Simulation summary

Calculations on the vacancy–Mn complex (V$_{\mathrm{Ga}}$–Mn$_{\mathrm{Ga}}$) in wurtzite gallium nitride (charge 0, spin 5/2, about Cs symmetry, nucleus: Mn with 4 N at 1.72 to 1.98 Å, part of the defect and with the most spin) with PBEsol on HSE06 geometries (remark: may be spin-contaminated; not a gapped ground state in this method) yield a local spin population from Voronoi analysis of 2.724 electrons.
Calculations on a surface Si atom (bonded to 3 O, and to F of the adsorbate; level with the adsorbate-free surface's top heavy atom) beside adsorbed atomic F on SiO$_2$ (amorphous, 4.1 surface OH per nm²) (coverage 0.69 per nm²) with r2SCAN on r2SCAN+rVV10 geometries (remark: one small patch, and a learned potential made the glass; the surface is metastable, as it has a lower form; a bond of the surface opens) yield a Bader atomic charge q(Si) in the electronic ground state of 3.23 e and a final-state Bader charge of Si, including the core-hole charge of 3.51 e.
Calculations on the N–Ti complex (N$_{\mathrm{i}}$–Ti$_{\mathrm{Hf}}$) in monoclinic hafnium oxide [#14] (net spin 0 μB at charge +3 and 1 μB at charge +2, in a metastable form at charge +3) with DD-r2SCAN yield a (+3/+2) charge transition level above the VBM of 1.55 eV and a (+3/+2) charge transition level below the CBM of 5.03 eV.
With r2SCAN+rVV10//rev-vdW-DF2, we obtain for chd adsorbed on Ru(0001) precovered with 11.8 F per nm² (1.02 nm² cell, chd: 1,3-cyclohexadiene) (remark: the same calculation in rev-vdW-DF2 missed its lab check on clean surfaces; includes a transfer of charge that depends on the cell, and is probably overstated; it binds differently on the clean surface) an E$_{ads}$ − E$_{ads}$(clean surface), positive if weaker of 1.65 eV.
With HSE06 (partly with r2SCAN force constants) + T-matrix, we obtain for an Au substitutional on Ga in β-gallium oxide [#12] (octahedral Ga site, charge +2) (remark: not checked against measurements; the defect's scattering is probably a little low; a charged defect's resonance can depend on the cell's size) a lowest frequency of resonant phonon scattering, identified from phase shifts, sharp or broad of 6.2 THz.
With RPBE, we obtain for argon solute at the Σ9 (221)[1$\bar{1}$0] coincidence-site-lattice symmetric tilt boundary in bcc molybdenum (one solute atom per 0.89 nm²) (remark: only its sign in r2SCAN was checked against measurements) a change in ideal work of separation per segregant atom, Rice-Wang thermodynamic model, segregant remaining at its as-fractured site (negative if embrittling) of -4.71 eV.
Calculations on a La substitutional on Si in 4H-silicon carbide (4H polytype, quasi-cubic (k) Si site, neutral, 1 unpaired electron) with PBEsol (partly with r2SCAN force constants) + T-matrix (remark: not checked against measurements; leaves out scattering by the defect's spin or reorientation; from a small supercell, whose images affect the defect strongly; the force constants are rough; sensitive to a small gap between the defect's levels) yield a lowest frequency of resonant phonon scattering, identified from phase shifts, sharp or broad of 2.2 THz.
With r2SCAN+rVV10//rev-vdW-DF2, we obtain for the reaction PtO(cod)* → PtO* + cod* on Pt(111) (cod: 1,5-cyclooctadiene) (remark: this method puts whole depositions too far uphill) a ΔE$_{rxn}$ (species adsorbed separately) of 0.58 eV.
Calculations on N diffusion along the coincidence interface of Cu(111) with β-Si3N4(0001) (matched at 9:1 surface cells, rotated by 0°, Si3N4 strained by -0.3% and -0.3%) with DFT-PBEsol (remark: the same calculation in r2SCAN missed its lab check; an idealized interface) yield an Arrhenius activation energy for diffusion along [$\bar{1}$01], including any point-defect formation term of 2.28 eV, an Arrhenius activation energy for diffusion along [1$\bar{2}$1], including any point-defect formation term of 2.28 eV, an activation energy in the easiest direction minus the bulk value of 1.20 eV and an activation energy in the easiest direction minus the bulk value, plus the segregation energy of -0.53 eV.
Calculations on Ru(acac)(CO) adsorbed on Al/Ru-terminated RuAl(110) (acac: acetylacetonate) with rev-vdW-DF2 (remark: this method missed its lab check) yield an E$_{form}$ using solid Ru and CH$_4$, H$_2$O and H$_2$ gases as references of 5.46 eV.
Calculations on an O atom (bonded to 4 In; 3.52 Å from the defect) at an O vacancy holding one H (charge +1; as H on metal; the missing O was bonded to 3 In; nearest metals In at 2.1 Å, In at 2.3 Å, In at 2.4 Å, Zn at 3.1 Å and In at 3.8 Å) in amorphous indium zinc oxide with an atomic In:Zn ratio of 5:1 with DFT-r2SCAN (remark: not checked against measurements; a learned potential made the glass; without the cell's charged background, about 0.2 eV higher per unit of positive charge; with the core hole its sign may differ) yield an initial-state O 1s core-level binding energy shift relative to the O average in the defect-free film of 0.12 eV and an O 1s binding energy shift without final-state effects, relative to the same atom in the absence of the defect of 0.12 eV.
With PBEsol ΔSCF on r2SCAN geometries, we obtain for the Cl–Cl complex (Cl$_{\mathrm{O}}$–Cl$_{\mathrm{O}}$) in cuprite (cuprous oxide) (charge 0, atom: O with 4 Cu at 1.81 to 2.03 Å, 2.0 Å from the defect) (remark: such values missed their lab check; less sure, as charge may have moved towards the hole) an O 1s binding energy shift with respect to the pristine bulk of -0.57 eV.